Computed values

## rhombohedral molybdenum disulfide, 2D sheet, 2-layer slab
LDA results
remark: doubtful
E<sub>vac</sub> − E<sub>CBM</sub>: 4.5 eV
experiment: MoS2 (P63/mmc): electron affinity = 4 eV